| Formula | Case | Theory | Remark | Result |
|---|---|---|---|---|
| pair of neutral Be and Hg atoms in vacuum | lowest-energy state found, ratio of the interatomic potential to the unscreened nuclear repulsion | scalar-relativistic r2SCAN | not checked against measurements | screening function (0.45 Å apart) 0.0705; screening function (0.5 Å apart) 0.0579; screening function (0.6 Å apart) 0.0404; screening function (0.7 Å apart) 0.0289; screening function (0.8 Å apart) 0.0205; screening function (0.9 Å apart) 0.0144 |
| pair of neutral S and Mo atoms in vacuum | lowest-energy state found, ratio of the interatomic potential to the unscreened nuclear repulsion | scalar-relativistic r2SCAN | not checked against measurements | screening function (1.8 Å apart) -0.000336; screening function (2 Å apart) -0.000743 |
| pair of neutral Cl and Ti atoms in vacuum | lowest-energy state found, ratio of the interatomic potential to the unscreened nuclear repulsion | scalar-relativistic r2SCAN | not checked against measurements | screening function (0.2 Å apart) 0.271; screening function (0.25 Å apart) 0.218; screening function (0.3 Å apart) 0.173; screening function (0.35 Å apart) 0.138; screening function (0.4 Å apart) 0.112; screening function (0.45 Å apart) 0.0919 |
| pair of neutral K and Co atoms in vacuum | lowest-energy state found, ratio of the interatomic potential to the unscreened nuclear repulsion | scalar-relativistic r2SCAN | not checked against measurements; r2SCAN's free Co atom has a configuration that isn't the lowest in CCSD(T) | screening function (1.4 Å apart) 0.00177; screening function (1.5 Å apart) 0.00120; screening function (1.6 Å apart) 0.000758; screening function (1.8 Å apart) 0.000271; screening function (2 Å apart) 1.47e-05; screening function (2.2 Å apart) -0.000179 |
| pair of neutral P and Mn atoms in vacuum | lowest-energy state found, ratio of the interatomic potential to the unscreened nuclear repulsion | scalar-relativistic r2SCAN | not checked against measurements | screening function (1.1 Å apart) 0.00771; screening function (1.2 Å apart) 0.00534; screening function (1.3 Å apart) 0.00359; screening function (1.4 Å apart) 0.00226; screening function (1.5 Å apart) 0.00128; screening function (1.6 Å apart) 0.000547 |
| pair of neutral As and W atoms in vacuum | lowest-energy state found, ratio of the interatomic potential to the unscreened nuclear repulsion | scalar-relativistic r2SCAN | not checked against measurements | screening function (0.8 Å apart) 0.0111; screening function (0.9 Å apart) 0.00763 |
| pair of neutral B and Ta atoms in vacuum | lowest-energy state found, ratio of the interatomic potential to the unscreened nuclear repulsion | scalar-relativistic r2SCAN | not checked against measurements; lacks spin-orbit coupling, which matters here | screening function (1.3 Å apart) 0.00170; screening function (1.4 Å apart) 0.000790; screening function (1.5 Å apart) 8.41e-05; screening function (1.6 Å apart) -0.000425; screening function (1.8 Å apart) -0.00103 |
| pair of neutral Zn and W atoms in vacuum | lowest-energy state found, ratio of the interatomic potential to the unscreened nuclear repulsion | scalar-relativistic r2SCAN | not checked against measurements; lacks spin-orbit coupling, which matters here | screening function (1.6 Å apart) 0.000601; screening function (1.8 Å apart) 0.000280; screening function (2 Å apart) 9.84e-05; screening function (2.2 Å apart) 3.4e-06; screening function (2.4 Å apart) -4.14e-05 |